the gas-phase dissociative ionization e⁻ + AsH2(SMe) → AsH2 + SMe⁺ (rearranged) + 2 e⁻ was studied in r²SCAN-D4//ωB97X-D3(BJ) (remark: not checked against measurements), where its thermochemical threshold E<sub>th</sub>(0 K) equals 10.35 eV.

Within transition-state theory on r²SCAN+rVV10, Si/Zn(0001) (single adatom) (remark: this method missed its lab check on barriers; only a scale, as the barrier is under 3 kT) is found to have a single-path hopping rate in the most favourable direction at 400 °C of 3.7e+11 s⁻¹.

Within RPBE, interstitial N at the metastable form of the coincidence interface of NiAl(110) with N-terminated wurtzite AlN(000-1) (solute coverage 1 atom per 0.93 nm², 8:11 coincidence cell, 12.4° rotation, AlN strained 3.7% and -2.7%) (remark: not checked against measurements; an idealized interface, with no sites tried inside the AlN; the clean interface may be only metastable; may depend strongly on the coverage) is found to have a ΔE<sub>seg</sub> for the preferred segregation site, vs an interstitial site in bulk NiAl (<0 = bound) of -1.77 eV.

Within r2SCAN, Al on Mg's site next to N on O's site in MgO (space group Fm-3m) (in its lowest form at each charge) (remark: not checked against measurements) is found to have an ε(+1/0) − E<sub>v</sub> of 1.09 eV, a rate of change with pressure of E<sub>T</sub> − E<sub>V</sub> for the (+1/0) level of -3 meV/GPa and a pressure coefficient of the depth of the (+1/0) charge transition level below the conduction band edge of 64 meV/GPa.

Within RPBE on PBEsol geometries, W on Ti's site at the prismatic ⟨a⟩ edge dislocation in hexagonal Ti (space group #194) (b = 1/3⟨11-20⟩, line direction [0001], slip plane (1-100), one defect per 9.2 Å of dislocation line) (remark: the same calculation in r2SCAN missed its lab check in other metals) is found to have a dislocation binding energy E<sub>b</sub> (E<sub>b</sub> > 0 means attraction) of 0.68 eV.

A substitutional iridium impurity at the gallium site (Ir<sub>Ga</sub>) in alpha-GaN (charge 0, spin 1, about Cs symmetry, nucleus: Ga with 4 N at 1.91 to 1.95 Å, 3.25 Å from the atom with the most spin, mean of 2 alike) was studied in DD-PBE0 on HSE06 geometries (remark: the isotropic part lacks core polarization), where its A<sub>iso</sub>(⁶⁹Ga) equals 18.1 MHz and its Ga-69 dipolar hyperfine constant A<sub>dip</sub> (A∥ = A<sub>iso</sub> + 2A_dip) equals 1.53 MHz.

Within DD-PBE0 on HSE06 geometries, Cr on Al's site in α-Al2O3 (space group R-3c) (charge -2, spin 5/2, about C3 symmetry, nucleus: Cr with 3 O at 2.01 Å, part of the defect and with the most spin) (remark: transition-metal guests' couplings missed their lab check; the orbital term is left out, and may be large) is found to have an A<sub>iso</sub>(⁵³Cr) of 16.9 MHz and a chromium-53 anisotropic hyperfine coupling T (A∥ = a<sub>iso</sub> + 2T) of 1.18 MHz.

A Si dangling bond (backed by two Si and one Ge, a model of the Pb1 centre) with added NH2 near the interface of SiO<sub>2</sub> on Si<sub>0.75</sub>Ge<sub>0.25</sub>(001) coherently strained to Si (1.0 Å from interface 1 on the Si<sub>0.75</sub>Ge<sub>0.25</sub> side) was studied in HSE06 (remark: one site in one model; shallow levels aren't counted; a lower structure may be missing; the passivant also bonds to other atoms; its depth differs with its charge), where its thermodynamically stable charge state for all Fermi levels in the Si<sub>0.75</sub>Ge<sub>0.25</sub> gap equals 0.00 e.

A substitutional lanthanum impurity at the hafnium site next to a substitutional carbon impurity at the oxygen site (La<sub>Hf</sub>–C<sub>O</sub>) in polar orthorhombic HfO<sub>2</sub> (space group #29) (charge 0, spin 1/2, on the O site with 4 Hf at a mean 2.18 Å, about C1 symmetry, nucleus: O with 4 Hf at 2.13 to 2.40 Å, 2.52 Å from the atom with the most spin) was studied in PBEsol on HSE06 geometries (remark: the electron may be partly the host's own), where its ¹⁷O isotropic hyperfine coupling constant equals -18.5 MHz, its ¹⁷O anisotropic hfi parameter (A∥ − a)/2 equals -8.24 MHz, its eQV_zz/h at the ¹⁷O nucleus equals -0.88 MHz and its net spin within the atom's Voronoi cell equals 0.054 electrons.

Within HSE06, a substitutional technetium impurity at the titanium site (Tc<sub>Ti</sub>) in tetragonal SrTiO<sub>3</sub> (charge -1, spin 1, about C2h symmetry, nucleus: O with 1 Ti at 1.86 Å, 1 Tc at 2.02 Å and 4 Sr at 2.75 to 2.80 Å, 2.02 Å from the atom with the most spin, mean of 2 alike) (remark: some of the distortion may be the host's own) is found to have a ¹⁷O HFC principal value A<sub>ii</sub> (lowest in magnitude) of -1.13 MHz, an intermediate-magnitude principal value of the ¹⁷O hyperfine tensor of -1.77 MHz, a largest-magnitude principal value of the ¹⁷O hyperfine tensor of 4.71 MHz and a core-polarization contribution to the ¹⁷O isotropic hyperfine coupling constant of 2.47 MHz.

C2H6 adsorbed on Rh(100) was studied in rev-vdW-DF2 (remark: this method missed its lab check), where its adsorption energy, with more negative values meaning stronger binding equals -0.31 eV and its formation energy (reference species: CH<sub>4</sub>(g), H<sub>2</sub>(g)) equals 0.40 eV.

One HF molecule in amorphous-phase As<sub>2</sub>Se<sub>3</sub> (diffusion bottleneck in a single cell, its center 1.81 Å from the closest atom of the guest-free glass, closest contact d(H–Se) = 2.14 Å) was studied in PBE0-D3(BJ) on r²SCAN+rVV10 geometries (remark: not checked against measurements; a learned potential made the glass; a lower path may be missing), where its E<sub>a</sub> for permeation (highest transition state on the easiest route through the glass vs. the free gas) equals 0.27 eV and its E<sub>TS</sub> − E<sub>min</sub> for diffusion (TS: highest point of the easiest path through the glass, min: lowest-energy site) equals 0.72 eV.

Within HSE06-D3(BJ)//r²SCAN+rVV10 with a ωB97M-V cluster correction, the etch step (*O)2SiF2 + CF3(g) → (*O)SiF2(CF3) + *O• (CF3• breaking the Si-O back bond, from the Si side; once the site has reacted with 1 HF) on (101) surface of α-cristobalite SiO<sub>2</sub> with 4.9 fluorine atoms per square nanometer (1.63 nm² surface cell) (remark: r2SCAN+rVV10 missed its lab check on barriers; a lower path may exist; its electronic state is in doubt; semilocal DFT tends to lower or remove radicals' barriers) is found to have an E<sub>a</sub> (from the adsorbed state) of 2.75 eV, a transition-state energy relative to the separated reactants of 2.60 eV, a reverse activation energy of 0.41 eV and a largest energy rise from any state to a later one on the reaction profile (overall barrier) of 2.75 eV.

Within HSE06, Cr on Zr's site in monoclinic ZrO2 (space group P21/c) (charge -1, spin 3/2, about C1 symmetry, nucleus: O with 1 Cr at 1.93 Å and 2 Zr at 2.02 to 2.14 Å, 1.93 Å from the atom with the most spin) is found to have a ¹⁷O isotropic hyperfine coupling constant of 3.33 MHz, a ¹⁷O anisotropic hfi parameter (A∥ − a)/2 of 1.74 MHz, an eQV_zz/h at the ¹⁷O nucleus of -2.01 MHz, an EFG asymmetry (V<sub>xx</sub> − V<sub>yy</sub>)/V<sub>zz</sub> of 0.43, a net spin within the atom's Voronoi cell of 0.024 electrons and a net s-electron spin within the atom's projector augmented-wave sphere of -0.001 electrons.

A Ga atom (bonded to 4 O; 3.00 Å from the defect) at an O vacancy (charge 0; the missing O was bonded to 1 In and 2 Ga; nearest metals In at 1.8 Å, Ga at 1.8 Å, Ga at 2.7 Å, Ga at 3.0 Å and In at 3.6 Å) in non-crystalline In-Ga oxide of metal composition In:Ga = 2:1 was studied in r2SCAN (remark: not checked against measurements; a learned potential made the glass; the structure isn't a minimum in HSE06; it may ionize in a larger cell; with the core hole its sign may differ), where its initial-state ΔBE(Ga 1s) vs. the Ga mean in the defect-free film equals -0.04 eV and its initial-state Ga 1s core-level binding energy shift relative to the same atom in the defect-free structure equals -0.13 eV.

Within LAK ΔSCF on r²SCAN geometries, an In atom (with a share of the trapped electrons; neighbours O at 2.10, 2.25, 2.26 and 2.30 Å; nearest metal In at 2.74 Å; 1.98 Å from the defect) at an O vacancy with one H 3.9 Å away (charge -1; as H on metal; the missing O was bonded to 2 In and 1 Ga; the metals nearest to the vacant site are In at 1.6 Å, In at 2.0 Å, In at 2.9 Å, In at 3.5 Å and Ga at 3.5 Å) in amorphous InGaZnO4 of low density (5.24 g/cm³) (remark: not checked against measurements; a learned potential made the glass; metals trap two of the electrons, and in HSE06 such forms are almost never as stable as charge +1; without the cell's charged background, about 0.2 eV higher per unit of positive charge) is found to have an indium 3d core-level binding energy minus its mean value in the film without defects of -0.11 eV.